At the r2SCAN level, ZnScZr<sub>2</sub>N<sub>2</sub> (P6<sub>3</sub>/mmc, no. 194) shows a ΔE<sub>f</sub> of -1.4 eV per atom.
At the r2SCAN+U level, MgAl<sub>8</sub>V<sub>3</sub>O<sub>16</sub> (P1, no. 1) shows a ΔE<sub>f</sub> of -3.1 eV per atom.
At the r2SCANh level, Ra<sub>3</sub>Si<sub>2</sub>Te<sub>2</sub> (P2/c, no. 13) shows a ΔE<sub>f</sub> of -1.2 eV per atom.
According to rev-vdW-DF2, GeS<sub>2</sub> (P4<sub>2</sub>/nmc, no. 137) has a ΔE<sub>f</sub> of -0.3 eV per atom. When GeS2 (phase not stated) is measured, the formation enthalpy is -125.4 kJ/mol (298 K).